Formula & Space group & Method & Result \\
\hline
SrSbAs & Cm, #8 & hybrid DFT (HSE06) & theoretical bandgap energy 0.00 eV \\
Ag₂GaTe₃ & Cc, #9 & r2SCAN+rVV10 & Fermi-level density of states g(E_F) in the presence of SOC 0.44 per eV per atom \\
Rb2H2Cl3F & Fmm2 & DFT (r2SCAN) & cell volume per atom 24.5 A^3/atom \\
CsAmNb₂O₇ & Pmc2₁, #26 & hybrid DFT (HSE06) & theoretical bandgap energy 2.70 eV \\